With r2SCAN+rVV10, we obtain for a Pca2_1 Hf<sub>0.5</sub>Zr<sub>0.5</sub>O<sub>2</sub> (111) slab in vacuum (5 cation layers) (polar axis c, Hf and Zr in alternate planes, with 1 × (OH⁻ added on the positive face and H⁺ added on the negative face) per 45 Å² cell) (remark: not checked against measurements) a mean bond length of oxygen with 2 cation neighbours on the positively polarised face of 2.02 Å, an average Bader charge of O_2c on the P+ surface of -1.28 e, a mean bond length of oxygen with 3 cation neighbours on the positively polarised face of 2.18 Å, an average Bader charge of O_3c on the P+ surface of -1.33 e, a mean bond length of oxygen with 4 cation neighbours on the positively polarised face of 2.19 Å and an average Bader charge of O_4c on the P+ surface of -1.35 e. Calculations on a freestanding (110)-oriented tetragonal HfO<sub>2</sub> (P42/nmc) thin film with a thickness of 12 cation layers (indexed on a 3.6 × 3.6 × 5.2 Å cell, bare) with r2SCAN+rVV10 (remark: not checked against measurements; it may have no barrier to the lower form; only metastable) yield a ⟨M–O⟩ bond length of 2-coordinated surface O atoms of 2.01 Å, a ⟨q<sub>Bader</sub>⟩ of surface O_2c of -1.27 e, a ⟨M–O⟩ bond length of 3-coordinated surface O atoms of 2.08 Å and a ⟨q<sub>Bader</sub>⟩ of surface O_3c of -1.31 e. Calculations on a Pca2_1 ZrO<sub>2</sub> (011) slab in vacuum (8 cation layers) (polar axis c, 1×2 cell, with 3 × (OH⁻ added on the positive face and H⁺ added on the negative face) per 76 Å² cell) with r2SCAN+rVV10 (remark: not checked against measurements; it may have no barrier to the lower form; only metastable) yield a mean bond length of oxygen with 2 cation neighbours on the positively polarised face of 2.03 Å, an average Bader charge of O_2c on the P+ surface of -1.30 e, a mean bond length of oxygen with 3 cation neighbours on the positively polarised face of 2.13 Å, an average Bader charge of O_3c on the P+ surface of -1.31 e, a ⟨d(M–OH)⟩ for OH bound to 1 cation on the P+ face of 1.96 Å and an avg. Bader partial charge of OH (bound to 1 cation, positive polar surface) of -0.65 e. With r2SCAN+rVV10, we obtain for the 12-cation-layer free-standing (010) slab of C2/m θ-Al<sub>2</sub>O<sub>3</sub> (indexed on a 11.8 × 2.9 × 5.6 Å cell, bare) (remark: not checked against measurements) an average bond length of 2-fold coordinated O at the surface with the lower vacuum level of 1.70 Å, an average Bader charge of O bonded to 2 cations at the surface with the lower vacuum level of -1.63 e, an average bond length of 3-fold coordinated O at the surface with the lower vacuum level of 1.85 Å, an average Bader charge of O bonded to 3 cations at the surface with the lower vacuum level of -1.66 e, an average bond length of 4-fold coordinated O at the surface with the lower vacuum level of 1.97 Å and an average Bader charge of O bonded to 4 cations at the surface with the lower vacuum level of -1.70 e.